Simulation summary

amorphous HfO2 with 6.7 OH per nm², reaction HfCl4 → HfCl3* + Cl* at a full inhibitor layer of butyl(dimethylamino)dimethylsilane (bound by SiMe2(nBu)(NMe2) + H* → SiC6H15* + C2H7N; 2.5 per nm²), less one molecule per cell,, 1.19 nm² cell by r²SCAN+rVV10 (remark: an unconfirmed saddle; one patch of a glass that a learned potential made) -> q_Bader of the reacting O atom at the transition state -1.27 e, q_Bader of the reacting Cl atom at the transition state -0.71 e
clean TiN(100), reaction [C4H10N]* + Mo(CO)6 → [C4H10N]Mo(CO)5* + CO at a full inhibitor layer of butylamine (bound by BuNH2 → C4H10N* + ½ H2; 5.6 per nm²), less one molecule per cell,, cell footprint 1.78 nm², gas pressure set to 10 Pa by transition-state theory on rev-vdW-DF2//r²SCAN+rVV10 (remark: not checked against measurements; from a constrained structure, not a true saddle; with estimated vibrations) -> base-10 logarithm of the per-site net rate in s⁻¹ at 150 °C, assuming no competing reactions -22.2, base-10 logarithm of the per-site net rate in s⁻¹ at 250 °C, assuming no competing reactions -18.4, base-10 logarithm of the per-site net rate in s⁻¹ at 350 °C, assuming no competing reactions -15.7
clean W(110) surface, reaction Mo(C6H6)2 → Mo(C6H6)* + C6H6* at a full inhibitor layer of butanethiol (bound by BuSH → C4H9S* + ½ H2; 6.1 per nm²), cell footprint 1.48 nm², gas pressure set to 10 Pa by transition-state theory on rev-vdW-DF2//r²SCAN+rVV10 (remark: not checked against measurements; from a constrained structure, not a true saddle; the inhibitors move aside, over an unknown barrier; with estimated vibrations) -> log10 of the first-order rate constant for reaction of the adsorbed species, in s⁻¹, at 250 °C -73.8
Ru(0001) + (2×2)-O_hcp at θ = 1/4, reaction Ru(tmm)(CO)3 → C7H5O3Ru* + H* (by C-H scission, on the surface's metal atoms; Ru(tmm)(CO)3 = tricarbonyl(trimethylenemethane)ruthenium) at a full inhibitor layer of (dimethylamino)trimethylsilane (bound by SiMe3(NMe2) → SiC3H9* + C2H6N*; 1.1 per nm²), A = 1.76 nm² per cell by optB88-vdW//r²SCAN+rVV10 (remark: not checked against measurements; no path to this product was searched; the inhibitors move aside, over an unknown barrier) -> final-state energy with products adsorbed, relative to reactants at infinite separation -1.14 eV
amorphous SiO2 with 4.1 OH per nm², reaction C4H7O2* + H2O → nPrCOOH + OH* at a full inhibitor layer of butanoic acid (bound by nPrCOOH + OH* → C4H7O2* + H2O; 3.4 per nm²), 1.45 nm² cell by optB88-vdW//r²SCAN+rVV10 (remark: r2SCAN+rVV10 missed its lab check on layers' densities and losses; a higher saddle may lie on the way; one patch of a glass that a learned potential made; the slab has a lower form) -> activation barrier from the adsorbed state 0.85 eV, energy of the transition state with respect to the separated reactants 0.35 eV